## SiHBr3* dissociation into SiHBr2* and Br* on the Si-terminated C49-TiSi2(021) surface (a < c < b)
harmonic transition-state theory on rev-vdW-DF2 results
remark: this method missed its lab check on barriers; the saddle is mainly another motion than the bond's breaking; further bonds break past the saddle
log₁₀ of the forward rate constant kf (s⁻¹) at 200 °C: 11.2
log₁₀ of the forward rate constant kf (s⁻¹) at 300 °C: 11.4
log₁₀ of the forward rate constant kf (s⁻¹) at 400 °C: 11.5
log10 of the reverse reaction rate per site in s⁻¹ at unit coverages and 300 °C: -1.0
log10 of the probability of reaction per surface impingement from the gas at 300 °C: -2.1

## CH3NCH2(a) → CH3NCH(a) + H(a) on the Mo(110) facet
harmonic transition-state theory on rev-vdW-DF2 results
remark: this method missed its lab check on barriers
log₁₀ of the forward rate constant kf (s⁻¹) at 200 °C: 10.7
log₁₀ of the forward rate constant kf (s⁻¹) at 300 °C: 11.2
log₁₀ of the forward rate constant kf (s⁻¹) at 400 °C: 11.5
log10 of the reverse reaction rate per site in s⁻¹ at unit coverages and 300 °C: 4.5
log10 of the probability of reaction per surface impingement from the gas at 300 °C: 0.0

## OCCHCO* dissociation into CHCO* and CO* on Ru(10-11)
harmonic transition-state theory on RPBE//rev-vdW-DF2 results
log₁₀ of the forward rate constant kf (s⁻¹) at 200 °C: 6.9
log₁₀ of the forward rate constant kf (s⁻¹) at 300 °C: 8.2
log₁₀ of the forward rate constant kf (s⁻¹) at 400 °C: 9.0
log10 of the reverse reaction rate per site in s⁻¹ at unit coverages and 300 °C: 2.0

## the reaction CH2CHCH2* + O* → CH2CCH2* + OH* on Cu(111)
harmonic transition-state theory on rev-vdW-DF2 results
remark: this method missed its lab check on barriers
log10 of the forward rate coefficient in s⁻¹ per surface site at 200 °C, for unit coverages of the reactants: 2.5
log10 of the forward rate coefficient in s⁻¹ per surface site at 300 °C, for unit coverages of the reactants: 4.3
log10 of the forward rate coefficient in s⁻¹ per surface site at 400 °C, for unit coverages of the reactants: 5.6
log10 of the reverse reaction rate per site in s⁻¹ at unit coverages and 300 °C: 7.1

## the reaction MoO(OH)Br2* → MoOBr2* + OH* on Si-terminated tetragonal MoSi2(112)
harmonic transition-state theory on rev-vdW-DF2 results
remark: this method missed its lab check on barriers; the surface itself rearranges
log₁₀ of the forward rate constant kf (s⁻¹) at 200 °C: 11.4
log₁₀ of the forward rate constant kf (s⁻¹) at 300 °C: 11.6
log₁₀ of the forward rate constant kf (s⁻¹) at 400 °C: 11.8
log10 of the reverse reaction rate per site in s⁻¹ at unit coverages and 300 °C: 5.0

## reaction Rh(C2H4)2(Cp)* + O* → Rh(cyclo[CCHCHCHCH])(C2H4)2* + OH* on Rh(111) precovered with 5.1 O per nm², 1.57 nm² cell
harmonic transition-state theory on RPBE//rev-vdW-DF2 results
remark: may be too fast, as any rise to the separated fragments isn't counted
log10 of the forward rate coefficient in s⁻¹ per surface site at 200 °C, for unit coverages of the reactants: 1.4
log10 of the forward rate coefficient in s⁻¹ per surface site at 300 °C, for unit coverages of the reactants: 3.4
log10 of the forward rate coefficient in s⁻¹ per surface site at 400 °C, for unit coverages of the reactants: 4.8

## CHCHCHCCCHO* + O* → CCHCHCCCHO* + OH* on Ir(211)
harmonic transition-state theory on RPBE//rev-vdW-DF2 results
log10 of the forward rate coefficient in s⁻¹ per surface site at 200 °C, for unit coverages of the reactants: -10.5
log10 of the forward rate coefficient in s⁻¹ per surface site at 300 °C, for unit coverages of the reactants: -6.4
log10 of the forward rate coefficient in s⁻¹ per surface site at 400 °C, for unit coverages of the reactants: -3.5
log10 of the reverse reaction rate per site in s⁻¹ at unit coverages and 300 °C: -3.6

## Al–I scission in adsorbed Al(CH3CH(CH2)CH3)2I yielding surface-bound Al(CH3CH(CH2)CH3)2 and I fragments on Al/Sc-terminated Al3Sc(111)
harmonic transition-state theory on r²SCAN+rVV10//rev-vdW-DF2 results
remark: the same calculation in rev-vdW-DF2 missed its lab check on barriers; an adsorbate has partly split
log₁₀ of the forward rate constant kf (s⁻¹) at 200 °C: 11.6
log₁₀ of the forward rate constant kf (s⁻¹) at 300 °C: 11.7
log₁₀ of the forward rate constant kf (s⁻¹) at 400 °C: 11.8

## surface reaction RuCl2* + H* → RuCl* + HCl* on the Ru/Si-terminated (110) surface of CsCl-type RuSi
harmonic transition-state theory on rev-vdW-DF2 results
remark: this method missed its lab check on barriers
log10 of the forward rate coefficient in s⁻¹ per surface site at 200 °C, for unit coverages of the reactants: -2.5
log10 of the forward rate coefficient in s⁻¹ per surface site at 300 °C, for unit coverages of the reactants: 0.3
log10 of the forward rate coefficient in s⁻¹ per surface site at 400 °C, for unit coverages of the reactants: 2.2
log10 of the reverse reaction rate per site in s⁻¹ at unit coverages and 300 °C: 10.2

## the reaction SiI3CH3* → SiI2CH3* + I* on Si-terminated TiSi(210) (axes b < c < a)
harmonic transition-state theory on RPBE//rev-vdW-DF2 results
remark: an adsorbate has partly split; the saddle is mainly another motion than the bond's breaking
log₁₀ of the forward rate constant kf (s⁻¹) at 200 °C: 12.4
log₁₀ of the forward rate constant kf (s⁻¹) at 300 °C: 12.4
log₁₀ of the forward rate constant kf (s⁻¹) at 400 °C: 12.4

## elementary step CF2C(O)CC(CF3)O* + * → CF3C(O)CC(CF)O* + F* on θ-CuAl2(001) with Al termination
harmonic transition-state theory on rev-vdW-DF2 results
remark: this method missed its lab check on barriers; the surface itself rearranges
log₁₀ of the forward rate constant kf (s⁻¹) at 200 °C: 9.6
log₁₀ of the forward rate constant kf (s⁻¹) at 300 °C: 10.2
log₁₀ of the forward rate constant kf (s⁻¹) at 400 °C: 10.6
log10 of the reverse reaction rate per site in s⁻¹ at unit coverages and 300 °C: -6.0

## the reaction Al(N(CH3)2)2* + RuCl4* → Al(N(CH3)2)2Cl* + RuCl3* on Al-terminated RuAl(100)
harmonic transition-state theory on rev-vdW-DF2 results
remark: this method missed its lab check on barriers; close to its periodic image, so may depend on the cell's size
log10 of the forward rate coefficient in s⁻¹ per surface site at 200 °C, for unit coverages of the reactants: 11.6
log10 of the forward rate coefficient in s⁻¹ per surface site at 300 °C, for unit coverages of the reactants: 11.7
log10 of the forward rate coefficient in s⁻¹ per surface site at 400 °C, for unit coverages of the reactants: 11.9

## the reaction CH3C(O)CHC(C)O* → CH3C(O)CHCC* + O* on Si-terminated CoSi2(111)
harmonic transition-state theory on rev-vdW-DF2 results
remark: this method missed its lab check on barriers; the surface itself rearranges
log₁₀ of the forward rate constant kf (s⁻¹) at 200 °C: 4.6
log₁₀ of the forward rate constant kf (s⁻¹) at 300 °C: 6.1
log₁₀ of the forward rate constant kf (s⁻¹) at 400 °C: 7.1
log10 of the reverse reaction rate per site in s⁻¹ at unit coverages and 300 °C: 8.1

## MoO(NH3)Cl4* dissociation to MoOCl4* + NH3* on β-Mo2N(001) (Mo/N termination)
harmonic transition-state theory on RPBE//rev-vdW-DF2 results
remark: only an estimate, as no saddle converged; further bonds break past the saddle
log₁₀ of the forward rate constant kf (s⁻¹) at 200 °C: 12.1
log₁₀ of the forward rate constant kf (s⁻¹) at 300 °C: 12.6
log₁₀ of the forward rate constant kf (s⁻¹) at 400 °C: 13.0